Calculated properties

Crystal; Space group; Method; Result
Bi2OSe2; P4/nmm; r2SCAN+rVV10; "n(Bi 6s) per atom summed over filled states 1.9; mean energy of the filled bismuth 6s states measured from the valence band edge -9.87 eV; n(Bi 6p) per atom summed over filled states 1.8; mean energy of the filled bismuth 6p states measured from the valence band edge -3.61 eV; n(O 2p) per atom summed over filled states 4.9; mean energy of the filled oxygen 2p states measured from the valence band edge -3.48 eV"
RbKSc2Br8; R-3; r2SCAN+rVV10; "n(Rb 4p) per atom summed over filled states 6.0; mean energy of the filled rubidium 4p states measured from the valence band edge -9.21 eV; n(K 3p) per atom summed over filled states 6.0; mean energy of the filled potassium 3p states measured from the valence band edge -11.66 eV; n(Sc 3d) per atom summed over filled states 1.6; n(Br 4p) per atom summed over filled states 5.5"